Relaxed structures from a DFT study of these cases:
- N on O's site with added H near the interface of amorphous Al2O3 on β-Ga2O3(-201)
- N on O's site near the interface of amorphous Al2O3 on β-Ga2O3(-201)

They can include metastable forms and reference structures, such as a clean host or a free molecule. Learned potentials proposed many of the starting structures, and made any amorphous part.

A periodic cell (Al48Ga60HNO161, charge +1, net moment 1 μB), relaxed in r2SCAN:
271
Lattice="10.5862 0 0 0.3246 10.5813 0 0 0 25.3893" pbc="T T T"
Al 0.458 9.957 0.013
Ga 5.959 8.701 0.103
Ga 3.661 6.673 0.185
Ga 9.87 2.275 0.344
Ga 7.822 0.14 0.418
Ga 1.672 4.259 0.423
O 3.365 4.872 0.824
O 5.441 6.96 0.778
O 0.974 2.699 1.094
O 6.214 4.011 1.127
O 0.361 5.532 1.091
O 7.579 9.072 1.085
O 4.756 9.972 1.094
O 9.587 0.476 1.183
O 3.873 1.933 1.233
O 8.341 6.179 1.184
O 6.655 1.445 1.269
O 2.604 7.705 1.262
O 10.503 8.49 1.293
O 1.843 10.451 1.307
O 8.822 3.414 1.436
Ga 6.433 5.803 1.869
Ga 4.311 3.769 2.091
Ga 8.777 8.061 2.124
Ga 3.199 9.299 2.128
Ga 2.075 1.626 2.229
Ga 1.06 7.188 2.237
Ga 5.064 0.835 2.399
Ga 7.283 2.907 2.486
Ga 9.404 4.948 2.499
Ga 10.856 10.143 2.629
O 4.96 5.329 3.083
O 2.771 3.219 3.177
O 3.329 0.402 3.296
O 5.515 2.559 3.329
O 9.86 6.738 3.269
O 7.046 7.428 3.253
O 7.673 4.692 3.38
O 2.08 6.033 3.421
O 4.253 8.194 3.369
O 1.488 8.839 3.385
O 9.264 9.457 3.433
O 0.644 1.095 3.489
O 6.462 10.303 3.488
O 8.345 1.779 3.599
O 10.539 3.939 3.591
Ga 3.8 6.491 3.945
H 7.269 6.855 4.001
Ga 7.809 0.114 4.146
Ga 1.675 4.364 4.094
Ga 5.834 8.7 4.074
Ga 10.027 2.273 4.169
Ga 3.212 0.554 5.16
Ga 5.398 2.656 5.199
Ga 9.817 6.873 5.162
Ga 1.442 8.957 5.226
Ga 7.615 4.723 5.262
O 4.931 0.958 5.708
O 7.109 3.05 5.745
O 9.318 5.198 5.734
O 0.905 7.287 5.73
O 3.118 9.444 5.723
O 3.701 6.609 5.847
O 4.258 3.864 5.935
O 1.523 4.501 5.95
O 6.475 5.997 5.903
O 8.64 8.062 5.921
O 5.831 8.713 5.902
O 10.862 10.193 5.936
O 7.738 0.246 5.989
O 2.09 1.749 5.963
O 9.898 2.392 6.012
Ga 4.889 5.406 6.94
Ga 9.333 9.605 6.888
Ga 0.544 1.16 6.996
Ga 8.141 2.025 7.039
Ga 2.715 3.276 6.993
Ga 10.325 4.151 7.024
Ga 1.932 6.239 6.973
Ga 7.091 7.503 7.003
Ga 4.116 8.368 6.961
Ga 6.272 10.526 7.021
O 2.532 7.803 7.941
O 9.332 0.749 7.998
O 6.565 1.496 8
O 0.944 2.908 8.008
O 8.76 3.57 8.019
O 3.135 5.033 7.991
O 0.376 5.685 8.007
O 5.28 7.114 7.979
N 7.306 9.193 8.04
O 4.705 9.91 7.986
O 1.562 0.069 8.203
O 3.753 2.196 8.201
O 5.931 4.337 8.189
O 8.128 6.388 8.204
O 10.265 8.539 8.188
Ga 3.246 0.526 8.792
Ga 5.42 2.679 8.808
Ga 7.607 4.751 8.835
Ga 9.794 6.859 8.812
Ga 1.385 8.974 8.779
Ga 9.199 0.895 9.871
Ga 0.797 3.04 9.879
Ga 2.991 5.149 9.871
Ga 5.184 7.244 9.864
Ga 7.346 9.35 9.925
O 0.316 1.344 10.395
O 2.506 3.46 10.4
O 4.688 5.572 10.433
O 9.055 9.795 10.432
O 6.866 7.653 10.471
O 3.123 0.644 10.637
O 8.042 2.107 10.624
O 10.217 4.242 10.623
O 4.013 8.442 10.609
O 1.262 9.091 10.628
O 6.183 10.577 10.646
O 5.302 2.778 10.662
O 7.479 4.882 10.688
O 1.832 6.342 10.651
O 9.68 6.995 10.666
Ga 1.356 0.281 11.64
Ga 4.642 9.983 11.645
Ga 6.486 1.53 11.664
Ga 3.536 2.412 11.681
Ga 8.674 3.648 11.665
Ga 5.702 4.524 11.728
Ga 0.266 5.766 11.688
Ga 7.893 6.619 11.746
Ga 2.464 7.872 11.659
Ga 10.093 8.73 11.686
O 1.981 1.813 12.641
O 10.715 10.285 12.637
O 4.729 1.177 12.725
O 6.935 3.285 12.74
O 4.128 3.958 12.673
O 6.327 6.05 12.734
O 8.534 8.171 12.68
O 2.88 9.609 12.667
O 7.529 0.442 12.841
O 9.722 2.575 12.83
O 1.305 4.678 12.846
O 9.126 5.41 12.777
O 0.694 7.533 12.783
O 5.685 8.906 12.841
O 3.468 6.843 12.94
Ga 9.224 0.898 13.36
Ga 0.823 3.006 13.404
Ga 7.369 9.35 13.426
Ga 2.967 5.154 13.466
Ga 5.161 7.267 13.476
Al 2.792 9.733 14.441
Al 4.667 1.209 14.529
Al 6.886 3.375 14.541
Al 9.139 5.489 14.606
Al 0.564 7.639 14.603
O 4.45 10.149 14.945
O 6.298 1.754 15.003
O 1.296 0.249 15.147
O 8.544 3.867 15.078
O 0.191 5.97 15.114
O 9.085 0.983 15.193
O 0.739 2.922 15.229
O 5.663 4.523 15.21
O 2.167 8.233 15.157
O 2.88 5.051 15.272
O 8.011 6.674 15.316
O 5.329 7.369 15.32
O 7.264 9.488 15.263
O 3.523 2.308 15.359
O 9.987 8.754 15.397
Al 6.43 6.064 15.92
Al 1.856 1.718 16.015
Al 7.306 0.67 16.118
Al 4.061 3.896 16.101
Al 9.639 2.729 16.22
Al 5.56 9.05 16.17
Al 10.498 10.352 16.178
Al 1.355 5.153 16.448
Al 8.457 8.293 16.426
Al 2.342 8.306 16.963
O 5.645 0.127 17.067
O 0.108 1.373 17.129
O 7.97 2.248 17.079
O 10.467 4.177 17.187
O 8.723 10.198 17.239
O 1.503 6.781 17.347
O 6.745 8.077 17.339
O 3.949 9.046 17.265
O 2.638 4.166 17.433
O 6.926 5.241 17.393
O 1.039 9.451 17.456
O 2.605 1.035 17.551
O 5.087 3.512 17.669
O 9.306 7.189 17.703
Al 4.092 0.14 17.917
Al 6.967 3.402 18.093
Al 1.079 0.423 18.285
Al 8.203 5.94 18.36
Al 3.801 4.112 18.723
Al 0.32 7.421 18.682
Al 7.783 0.542 18.812
Al 10.205 4.101 18.918
O 8.453 4.253 18.995
Al 6.619 8.269 19.109
O 6.613 1.913 19.174
O 10.694 5.744 19.555
O 2.093 7.902 19.633
O 4.359 0.439 19.67
O 4.165 5.556 19.667
O 7.47 6.801 19.719
O 4.918 8.333 19.724
O 7.531 9.634 19.709
O 9.124 0.685 19.901
O 0.448 2.869 19.863
O 10.29 8.582 19.922
O 1.152 0.171 19.958
O 3.479 2.935 20.005
Al 3.598 7.171 20.114
Al 5.202 2.059 20.276
Al 1.929 3.063 20.814
Al 1.22 9.103 20.842
Al 4.4 9.708 20.794
Al 10.515 1.274 20.895
Al 9.045 9.602 20.853
O 5.802 3.716 20.977
Al 5.02 5.295 21.338
Al 0.318 5.818 21.298
Al 7.977 6.488 21.386
O 1.655 4.655 21.668
O 9.233 5.237 21.846
O 4.074 6.857 21.808
O 2.899 9.424 21.768
O 8.632 8.028 21.917
O 10.588 10.238 21.929
O 5.385 1.47 21.98
O 1.563 1.821 21.955
O 0.888 7.317 22.009
O 6.4 6.236 22.08
O 5.519 9.317 22.102
O 9.486 2.21 22.246
O 8.133 10.534 22.336
Al 6.147 0.067 22.744
Al 5.594 3.134 22.754
O 4.283 4.413 22.779
Al 5.472 7.635 22.817
Al 8.881 3.739 22.893
Al 9.254 0.645 23.207
Al 2.636 4.758 23.161
O 7.182 3.696 23.491
Al 3.087 9.405 23.547
Al 1.728 1.719 23.672
Al 0.953 7.369 23.737
Al 8.61 8.304 23.654
O 6.907 7.965 23.998
O 3.042 0.524 24.104
O 2.047 3.407 24.151
O 2.162 6.12 24.229
O 4.253 8.15 24.196
O 9.838 7.048 24.254
O 1.511 8.95 24.264
O 0.229 1.03 24.365
O 5.258 2.41 24.406
O 9.727 4.148 24.428
O 9.39 9.731 24.424
O 6.208 10.5 24.515
O 8.256 1.677 24.693
Al 4.473 0.971 25.136
Al 6.814 2.858 25.122
Al 9.547 5.665 25.304

A periodic cell (Al48Ga60HNO161, charge +2), relaxed in r2SCAN:
271
Lattice="10.5862 0 0 0.3246 10.5813 0 0 0 25.3893" pbc="T T T"
Al 0.427 9.943 0.037
Ga 5.927 8.688 0.117
Ga 3.644 6.664 0.219
Ga 7.783 0.154 0.412
Ga 9.849 2.248 0.355
Ga 1.664 4.225 0.455
O 3.348 4.862 0.823
O 5.412 6.95 0.783
O 7.566 9.083 1.022
O 0.953 2.663 1.092
O 0.376 5.51 1.063
O 4.726 9.963 1.091
O 9.548 0.463 1.191
O 3.852 1.921 1.236
O 6.179 4.038 1.159
O 8.372 6.152 1.155
O 6.628 1.456 1.257
O 2.566 7.702 1.275
O 10.44 8.498 1.33
O 1.806 10.425 1.322
O 8.78 3.404 1.383
Ga 6.424 5.892 2.018
Ga 4.312 3.77 2.089
Ga 8.649 8.006 2.139
Ga 2.039 1.592 2.242
Ga 1.019 7.179 2.246
Ga 3.18 9.283 2.153
Ga 5.025 0.815 2.406
Ga 7.237 2.931 2.474
Ga 9.374 4.933 2.458
Ga 10.79 10.097 2.651
O 4.918 5.314 3.132
O 7.093 7.373 3.139
O 2.747 3.198 3.162
O 9.901 6.688 3.243
O 3.285 0.384 3.295
O 5.488 2.535 3.335
O 7.661 4.658 3.359
O 2.054 6.021 3.433
O 4.24 8.187 3.398
O 1.426 8.822 3.43
O 0.589 1.061 3.499
O 9.162 9.437 3.497
O 6.41 10.273 3.479
O 8.319 1.811 3.576
O 10.516 3.931 3.571
Ga 3.762 6.493 3.969
Ga 5.937 8.548 3.97
Ga 7.723 0.187 4.118
Ga 1.662 4.341 4.082
Ga 10.003 2.274 4.17
H 8.682 8.558 4.91
Ga 9.928 6.699 5.1
Ga 3.198 0.516 5.157
Ga 5.381 2.65 5.198
Ga 7.56 4.781 5.212
Ga 1.37 8.957 5.274
O 4.906 0.952 5.707
O 7.081 3.089 5.749
O 8.732 8.019 5.738
O 3.067 9.426 5.747
O 9.282 5.145 5.753
O 0.922 7.251 5.764
O 4.234 3.845 5.943
O 1.504 4.476 5.944
O 3.69 6.599 5.873
O 5.863 8.7 5.851
O 7.697 0.278 5.966
O 2.072 1.712 5.967
O 9.88 2.376 6.014
O 6.438 5.986 5.969
O 10.781 10.155 6.024
Ga 4.101 8.344 6.933
Ga 0.528 1.132 7.003
Ga 8.117 2.042 7.017
Ga 2.699 3.244 6.983
Ga 10.315 4.113 7.029
Ga 4.871 5.376 6.95
Ga 1.941 6.213 6.997
Ga 7.002 7.513 7.019
Ga 6.269 10.479 6.957
Ga 9.258 9.655 7.122
N 7.539 9.176 7.939
O 9.343 0.808 8.036
O 6.556 1.446 7.996
O 0.944 2.885 8.011
O 8.746 3.566 8.034
O 3.133 5.006 8
O 0.379 5.639 8.02
O 5.272 7.115 7.988
O 2.563 7.768 7.976
O 4.726 9.89 7.959
O 1.568 0.053 8.225
O 3.748 2.186 8.209
O 5.918 4.319 8.211
O 8.146 6.413 8.159
O 10.333 8.482 8.206
Ga 3.262 0.505 8.774
Ga 5.422 2.651 8.803
Ga 7.599 4.772 8.81
Ga 9.818 6.83 8.818
Ga 1.426 8.948 8.797
Ga 7.367 9.366 9.819
Ga 9.217 0.915 9.899
Ga 0.812 3.041 9.875
Ga 3.001 5.149 9.873
Ga 5.186 7.255 9.86
O 0.334 1.353 10.425
O 2.516 3.462 10.412
O 4.694 5.583 10.44
O 6.881 7.684 10.431
O 9.06 9.807 10.433
O 3.145 0.64 10.63
O 8.052 2.121 10.639
O 10.233 4.241 10.631
O 4.017 8.446 10.614
O 1.274 9.091 10.647
O 6.211 10.569 10.611
O 5.314 2.773 10.66
O 7.491 4.903 10.672
O 1.84 6.341 10.657
O 9.681 6.986 10.671
Ga 1.376 0.276 11.643
Ga 6.5 1.528 11.648
Ga 4.661 9.984 11.623
Ga 3.552 2.409 11.672
Ga 8.684 3.663 11.664
Ga 5.718 4.529 11.714
Ga 0.277 5.763 11.692
Ga 7.909 6.631 11.719
Ga 2.471 7.87 11.665
Ga 10.101 8.735 11.676
O 10.727 10.284 12.647
O 4.754 1.169 12.713
O 2.009 1.804 12.657
O 6.947 3.302 12.739
O 4.15 3.953 12.676
O 6.342 6.066 12.716
O 8.549 8.168 12.681
O 2.899 9.611 12.673
O 7.535 0.451 12.843
O 9.729 2.585 12.843
O 9.133 5.407 12.782
O 0.702 7.529 12.782
O 5.694 8.916 12.837
O 1.317 4.678 12.855
O 3.478 6.845 12.946
Ga 9.235 0.905 13.351
Ga 0.84 3.002 13.396
Ga 7.382 9.352 13.407
Ga 2.985 5.15 13.456
Ga 5.173 7.272 13.463
Al 2.813 9.73 14.438
Al 4.687 1.212 14.51
Al 6.898 3.38 14.533
Al 9.153 5.483 14.605
Al 0.577 7.635 14.591
O 6.313 1.759 15.005
O 4.473 10.156 14.956
O 8.551 3.863 15.101
O 0.203 5.969 15.121
O 1.314 0.236 15.165
O 9.096 0.983 15.193
O 0.755 2.915 15.229
O 5.675 4.522 15.222
O 2.181 8.231 15.152
O 2.895 5.048 15.267
O 8.029 6.67 15.327
O 5.346 7.374 15.31
O 7.278 9.492 15.254
O 3.546 2.304 15.358
O 10.006 8.75 15.397
Al 6.44 6.07 15.919
Al 1.88 1.719 16.006
Al 7.334 0.664 16.088
Al 4.076 3.893 16.091
Al 9.659 2.723 16.221
Al 5.583 9.048 16.161
Al 10.518 10.348 16.167
Al 1.372 5.147 16.435
Al 8.475 8.289 16.416
Al 2.361 8.3 16.947
O 5.684 0.127 17.095
O 0.115 1.363 17.133
O 7.98 2.219 17.11
O 10.491 4.171 17.192
O 8.744 10.181 17.229
O 1.532 6.773 17.35
O 6.758 8.074 17.336
O 3.963 9.049 17.257
O 2.666 4.158 17.423
O 6.928 5.248 17.399
O 1.05 9.436 17.473
O 2.623 1.036 17.55
O 5.112 3.494 17.694
O 9.324 7.198 17.707
Al 4.109 0.138 17.911
Al 6.988 3.417 18.092
Al 1.101 0.424 18.272
Al 8.208 5.955 18.363
Al 3.81 4.112 18.729
Al 0.348 7.424 18.669
Al 7.763 0.521 18.753
Al 10.215 4.117 18.919
O 8.461 4.261 18.989
Al 6.607 8.271 19.105
O 6.629 1.913 19.203
O 10.693 5.767 19.559
O 2.058 7.913 19.645
O 4.354 0.447 19.667
O 4.153 5.566 19.66
O 7.474 6.816 19.72
O 4.899 8.343 19.708
O 7.526 9.641 19.698
O 9.113 0.702 19.887
O 0.444 2.886 19.877
O 10.253 8.617 19.919
O 1.105 0.186 19.954
O 3.467 2.943 20.013
Al 3.579 7.18 20.108
Al 5.177 2.063 20.289
Al 1.921 3.089 20.834
Al 4.397 9.714 20.796
Al 10.524 1.303 20.927
Al 1.209 9.113 20.884
Al 8.986 9.611 20.905
O 5.788 3.719 20.965
Al 5.003 5.309 21.336
Al 0.304 5.829 21.308
Al 7.96 6.501 21.394
O 1.643 4.676 21.682
O 9.217 5.252 21.836
O 4.058 6.873 21.797
O 2.887 9.448 21.767
O 8.614 8.046 21.932
O 10.562 10.253 21.918
O 5.358 1.481 21.985
O 1.538 1.833 21.963
O 0.858 7.36 21.988
O 6.38 6.245 22.07
O 5.526 9.32 22.083
O 9.46 2.215 22.22
O 8.109 10.579 22.306
Al 6.125 0.078 22.752
Al 5.58 3.139 22.773
O 4.264 4.41 22.755
Al 5.454 7.647 22.828
Al 8.86 3.751 22.893
Al 9.226 0.654 23.229
Al 2.628 4.766 23.183
O 7.167 3.708 23.489
Al 3.076 9.422 23.566
Al 1.711 1.726 23.693
Al 0.954 7.384 23.733
Al 8.598 8.28 23.695
O 6.888 7.961 23.992
O 3.028 0.541 24.104
O 2.038 3.412 24.159
O 2.174 6.152 24.204
O 9.845 7.041 24.239
O 4.242 8.171 24.188
O 1.493 8.966 24.261
O 0.203 1.033 24.362
O 5.247 2.426 24.415
O 9.734 4.146 24.396
O 9.379 9.729 24.399
O 6.179 10.507 24.505
O 8.237 1.672 24.669
Al 4.461 0.979 25.147
Al 6.799 2.889 25.152
Al 9.563 5.652 25.289

A periodic cell (Al48Ga60HNO161), relaxed in r2SCAN:
271
Lattice="10.5862 0 0 0.3246 10.5813 0 0 0 25.3893" pbc="T T T"
Al 0.435 9.945 0.034
Ga 5.934 8.69 0.108
Ga 3.648 6.662 0.216
Ga 9.854 2.252 0.35
Ga 7.792 0.156 0.405
Ga 1.667 4.23 0.448
O 3.35 4.862 0.835
O 5.417 6.948 0.78
O 7.568 9.091 1.023
O 0.956 2.67 1.099
O 0.378 5.516 1.061
O 8.375 6.159 1.15
O 4.732 9.963 1.09
O 9.557 0.466 1.192
O 3.857 1.921 1.237
O 6.18 4.04 1.162
O 6.63 1.456 1.257
O 2.57 7.701 1.274
O 10.444 8.502 1.33
O 1.815 10.427 1.327
O 8.781 3.412 1.376
Ga 6.425 5.896 2.021
Ga 4.316 3.769 2.096
Ga 8.649 8.013 2.136
Ga 2.045 1.593 2.245
Ga 1.021 7.184 2.245
Ga 3.188 9.283 2.153
Ga 5.032 0.813 2.408
Ga 7.24 2.935 2.473
Ga 9.376 4.938 2.451
Ga 10.793 10.101 2.65
O 4.921 5.316 3.136
O 7.093 7.378 3.134
O 2.75 3.198 3.167
O 9.903 6.691 3.239
O 3.292 0.386 3.302
O 5.491 2.534 3.341
O 7.663 4.668 3.355
O 2.057 6.021 3.429
O 4.243 8.183 3.386
O 1.423 8.823 3.431
O 0.592 1.066 3.498
O 9.161 9.447 3.488
O 6.416 10.27 3.479
O 8.328 1.818 3.556
O 10.519 3.935 3.563
Ga 3.763 6.497 3.972
Ga 5.937 8.546 3.984
Ga 7.726 0.201 4.123
Ga 1.664 4.343 4.083
Ga 10.004 2.279 4.168
H 8.708 8.578 4.889
Ga 9.923 6.707 5.099
Ga 3.218 0.51 5.173
Ga 5.39 2.637 5.213
Ga 7.556 4.798 5.212
Ga 1.361 8.962 5.278
O 4.923 0.941 5.726
O 7.087 3.105 5.736
O 9.286 5.147 5.743
O 8.737 8.032 5.715
O 3.06 9.422 5.739
O 0.926 7.247 5.753
O 5.83 8.676 5.843
O 7.724 0.326 5.949
O 4.239 3.84 5.949
O 1.506 4.474 5.943
O 3.683 6.59 5.872
O 2.078 1.706 5.971
O 9.892 2.386 6.009
O 6.442 5.997 5.98
O 10.772 10.153 6.027
Ga 4.105 8.357 6.932
Ga 0.521 1.127 7.001
Ga 8.112 2.041 7.007
Ga 2.699 3.242 6.985
Ga 10.312 4.115 7.03
Ga 4.875 5.382 6.952
Ga 1.941 6.216 6.997
Ga 6.303 10.465 7.021
Ga 6.997 7.536 7.054
Ga 9.223 9.659 7.129
N 7.505 9.202 7.912
O 9.345 0.813 8.036
O 6.561 1.482 8
O 0.943 2.888 8.012
O 8.748 3.561 8.028
O 3.127 5.007 8.002
O 0.376 5.644 8.015
O 5.259 7.112 7.996
O 2.558 7.771 7.969
O 4.698 9.892 7.963
O 1.553 0.058 8.229
O 3.739 2.191 8.217
O 5.911 4.332 8.218
O 8.144 6.396 8.161
O 10.33 8.483 8.198
Ga 3.252 0.505 8.771
Ga 5.418 2.658 8.8
Ga 7.6 4.764 8.807
Ga 9.806 6.836 8.812
Ga 1.417 8.948 8.79
Ga 7.374 9.343 9.78
Ga 9.211 0.907 9.896
Ga 0.806 3.037 9.875
Ga 2.996 5.146 9.875
Ga 5.186 7.249 9.868
O 0.327 1.352 10.429
O 2.508 3.462 10.417
O 4.686 5.578 10.449
O 6.878 7.671 10.436
O 9.057 9.801 10.432
O 3.139 0.635 10.631
O 8.051 2.115 10.642
O 10.228 4.237 10.632
O 4.012 8.437 10.62
O 1.271 9.088 10.643
O 6.217 10.55 10.61
O 5.309 2.768 10.662
O 7.486 4.893 10.672
O 1.836 6.338 10.661
O 9.679 6.985 10.669
Ga 1.372 0.273 11.643
Ga 6.497 1.507 11.636
Ga 4.669 9.976 11.615
Ga 3.55 2.402 11.671
Ga 8.676 3.658 11.666
Ga 5.714 4.521 11.719
Ga 0.269 5.763 11.692
Ga 7.897 6.632 11.717
Ga 2.465 7.871 11.67
Ga 10.092 8.737 11.673
O 10.722 10.282 12.646
O 4.749 1.165 12.713
O 2.003 1.804 12.654
O 6.943 3.298 12.739
O 4.141 3.949 12.678
O 6.335 6.059 12.719
O 8.545 8.164 12.684
O 2.889 9.606 12.673
O 7.531 0.448 12.847
O 9.726 2.581 12.84
O 9.127 5.409 12.777
O 0.696 7.531 12.785
O 5.69 8.908 12.839
O 1.31 4.677 12.855
O 3.471 6.841 12.95
Ga 9.231 0.901 13.355
Ga 0.835 2.999 13.398
Ga 7.377 9.349 13.409
Ga 2.979 5.146 13.461
Ga 5.168 7.268 13.468
Al 2.799 9.733 14.44
Al 4.675 1.209 14.516
Al 6.89 3.379 14.534
Al 9.142 5.491 14.6
Al 0.567 7.641 14.598
O 4.456 10.153 14.946
O 6.301 1.759 15.003
O 8.546 3.87 15.084
O 0.192 5.972 15.117
O 1.302 0.247 15.152
O 9.09 0.987 15.193
O 0.746 2.922 15.228
O 5.669 4.526 15.211
O 2.169 8.235 15.159
O 2.886 5.05 15.27
O 8.016 6.674 15.319
O 5.335 7.372 15.315
O 7.268 9.49 15.254
O 3.532 2.307 15.356
O 9.992 8.755 15.398
Al 6.434 6.068 15.919
Al 1.863 1.718 16.013
Al 7.312 0.669 16.11
Al 4.066 3.895 16.098
Al 9.644 2.729 16.218
Al 5.566 9.053 16.162
Al 10.503 10.354 16.176
Al 1.358 5.153 16.444
Al 8.461 8.295 16.423
Al 2.344 8.308 16.963
O 5.651 0.127 17.067
O 0.111 1.375 17.129
O 7.974 2.245 17.084
O 10.473 4.177 17.187
O 8.727 10.197 17.233
O 1.508 6.781 17.347
O 6.748 8.08 17.336
O 3.952 9.048 17.26
O 2.64 4.163 17.43
O 6.925 5.246 17.395
O 1.042 9.454 17.457
O 2.609 1.036 17.551
O 5.088 3.514 17.669
O 9.309 7.191 17.703
Al 4.097 0.141 17.916
Al 6.969 3.404 18.093
Al 1.081 0.426 18.287
Al 8.203 5.946 18.361
Al 3.8 4.111 18.724
Al 0.324 7.425 18.685
Al 7.786 0.548 18.806
Al 10.21 4.107 18.918
O 8.457 4.258 18.99
Al 6.619 8.275 19.107
O 6.613 1.918 19.176
O 10.701 5.748 19.556
O 2.094 7.91 19.628
O 4.359 0.443 19.669
O 4.161 5.559 19.661
O 7.471 6.809 19.718
O 4.915 8.34 19.713
O 7.534 9.64 19.7
O 9.13 0.691 19.89
O 0.452 2.875 19.864
O 10.29 8.587 19.921
O 1.156 0.175 19.959
O 3.476 2.939 20.007
Al 3.598 7.175 20.11
Al 5.202 2.066 20.282
Al 1.927 3.069 20.824
Al 1.218 9.106 20.849
Al 4.396 9.712 20.795
Al 10.513 1.278 20.898
Al 9.042 9.609 20.857
O 5.802 3.722 20.976
Al 5.016 5.3 21.34
Al 0.315 5.824 21.303
Al 7.973 6.499 21.39
O 1.65 4.66 21.677
O 9.227 5.243 21.834
O 4.073 6.864 21.8
O 2.898 9.431 21.773
O 8.629 8.036 21.921
O 10.586 10.244 21.923
O 5.38 1.479 21.983
O 1.557 1.826 21.962
O 0.892 7.327 22.002
O 6.394 6.242 22.074
O 5.528 9.319 22.085
O 9.48 2.212 22.237
O 8.128 10.549 22.32
Al 6.143 0.071 22.743
Al 5.593 3.141 22.765
O 4.275 4.414 22.772
Al 5.466 7.644 22.821
Al 8.877 3.741 22.89
Al 9.245 0.648 23.21
Al 2.633 4.761 23.176
O 7.18 3.709 23.495
Al 3.082 9.417 23.56
Al 1.717 1.723 23.683
Al 0.964 7.377 23.733
Al 8.606 8.3 23.667
O 6.898 7.967 23.99
O 3.035 0.537 24.106
O 2.045 3.408 24.161
O 2.182 6.14 24.217
O 9.851 7.053 24.24
O 4.25 8.168 24.189
O 1.505 8.959 24.271
O 0.218 1.031 24.371
O 5.255 2.431 24.414
O 9.745 4.154 24.396
O 9.393 9.732 24.407
O 6.184 10.509 24.502
O 8.244 1.675 24.676
Al 4.471 0.983 25.142
Al 6.807 2.891 25.149
Al 9.566 5.662 25.282
